Calculated properties

crystal	symmetry	functional	result
LiTiCoGe	F4̄3m	DFT-r2SCAN	average volume of lithium atoms by Bader partitioning 2.8 Å^3; average volume of titanium atoms by Bader partitioning 10.6 Å^3; average volume of cobalt atoms by Bader partitioning 15.7 Å^3; average volume of germanium atoms by Bader partitioning 19.2 Å^3
WCoNi2	Cmcm	DFT-r2SCAN	average volume of tungsten atoms by Bader partitioning 13.4 Å^3; average volume of cobalt atoms by Bader partitioning 10.8 Å^3; average volume of nickel atoms by Bader partitioning 11.0 Å^3